Calculated properties

compound & symmetry & case & method & remark & result & experiment \\
\hline
Sc5GaN6 & C2/m & - & GGA-PBEsol & doubtful: the gap is so narrow that the bands may be inverted & effective mass of electrons 0.26 mₑ & - \\
SnS & Cmce & - & r2SCAN+rVV10 & - & orientationally averaged effective hole mass (harmonic average) 0.227 mₑ & SnS (orthorhombic, Pnma): hole mass = 0.95 m_e (density-of-states) \\
CdCuSSe & R3m & - & GGA-PBEsol & - & formation energy per atom -0.24 eV/atom & - \\
PbTiSe3 & Amm2 & on the lattice of PbTiS3 & GGA-PBE & - & average distance from each atom to its closest neighbor 2.464 Å; average first-shell bond length around the Se site 2.394 Å & - \\
wurtzite CdSe & P63mc & - & GGA-PBE & without LO-TO splitting & highest-frequency Γ mode without LO–TO splitting 175 cm^-1 & - \\
YLuAl2O6 & P21/c & - & GGA-PBE & doubtful: it includes the strain energy of another functional's geometry & formation energy per atom -3.04 eV/atom & - \\
WMo3O12 & Pm & +0.5% biaxial strain in the (001) plane & r2SCAN+rVV10 & - & orientationally averaged effective hole mass (harmonic average) 1.758 mₑ & - \\
Hf3CrMn2 & Fd-3m & - & GGA-PBE & - & lattice constant a 11.66 Å & - \\
RbC8 & P6/mmm & +2% biaxial strain in the (0001) plane & PBE+D3 & - & mean atomic volume 14.0 Å3/atom & - \\
InGaS2 & R3m & - & PBE+D3(BJ) & - & effective mass of electrons 0.16 mₑ & - \\
HfTi3O8 & Immm & +2.25% biaxial strain in the (001) plane & DFT-LDA & - & calculated energy band gap 1.84 eV & - \\
SiC & I-4m2 & +2% biaxial strain in the (001) plane, other dimensions held & r²SCAN & - & calculated energy band gap 0.00 eV & unstrained SiC (phase not stated): band gap = 2.3 eV (298 K, one of two polymorphs) \\
WReSe3Te & P3m1 & - & r²SCAN & - & density of states N(E) averaged over approximately E_F ± 0.2 eV 0.332 states/eV per atom; spin polarisation near the Fermi level 74.94 %; max. atomic spin moment m_s 0.908 μ_B & - \\
Ti2ZrSnO8 & I-4 & - & mBJ & - & calculated smallest direct gap 3.630 eV & - \\
orthorhombic Co2P & - & -1.2% biaxial strain in the (100) plane & GGA-PBEsol & - & lattice constant a 5.496 Å; cell parameter along the b axis 3.427 Å; cell parameter along the c axis 6.454 Å; volumetric mass density 8.133 g/cc; average distance from each atom to its closest neighbor 2.149 Å; shortest Co nearest-neighbour distance 2.108 Å & Co2P (oP12, Pnma): a = 5.67 Å (on the paper's own axes); unstrained Co2P (Pnma): density = 7.4 g/cm³ (pycnometry) \\
In3Al3N4P2 & P3m1 & at 6 GPa & r²SCAN & - & mean atomic volume 15.3 Å3/atom & - \\